First-principles data

Within revPBE, HfRuPdSi2 (I-4m2) is found to have a formation energy of -0.7 eV per atom.
Within PW91, WGeSi (Fdd2, No. 43) (remark: doubtful: it includes the strain energy of another functional's geometry) is found to have a formation energy of 0.1 eV per atom.
ordered Ta0.25Nb0.75 (Fm-3m, No. 225) was studied in PET-OMAD-S (machine-learned potential), where its formation energy equals 0.0 eV per atom.
Within DFT-PBEsol, Nowotny–Juza LiZnP is found to have a formation energy of -0.6 eV per atom.
ordered Mg0.5Hg0.5Se0.5Te0.5 (R3m, No. 160) was studied in DFT-PBEsol, where its formation energy equals -0.6 eV per atom.
Within DFT-r2SCAN, tetragonal SrC2 (I4/mmm) is found to have a formation energy of -0.2 eV per atom. Measurements on it find a formation enthalpy of -0.26 eV/atom (298 K).
Within DFT-PBEsol, MoPt (Pmma) is found to have a formation energy of -0.4 eV per atom.
Within PW91, ordered Zr0.25Ti0.75N (Pm-3m, No. 221) is found to have a formation energy of -1.7 eV per atom.
Within SCAN, InAl2PAs2 (P3m1, No. 156) (remark: doubtful: it includes the strain energy of another functional's geometry) is found to have a formation energy of -0.5 eV per atom.
Within SevenNet-l3i5 (machine-learned potential), CdCSe3 (R-3c, No. 167) (remark: doubtful: it relaxed to a cell whose proportions differ from the given one's by over 8%) is found to have a formation energy of 0.2 eV per atom.
Within PET-OMAD-S (machine-learned potential), Ir3Pt (Pm-3m) is found to have a formation energy of 0.1 eV per atom.
Within DFT-r2SCAN, TaHfC2 (P4/mmm, No. 123) is found to have a formation energy of -1.0 eV per atom.
Li5Sn2 (R-3m) was studied in DFT-r2SCAN, where its formation energy equals -0.4 eV per atom. When Li5Sn2 (R-3m) is measured, the formation enthalpy is -282 kJ/mol (δ).
Within TPSS, MgTiS3 (R-3, No. 148) (remark: doubtful: it includes the strain energy of another functional's geometry) is found to have a formation energy of -1.4 eV per atom.
Within DFT-r2SCAN, MoVC2 (R-3m) is found to have a formation energy of -0.3 eV per atom.
Within PBEsol+D3(BJ), Ag2ZnGe (F-43m) (remark: doubtful: it includes the strain energy of another functional's geometry) is found to have a formation energy of 0.1 eV per atom.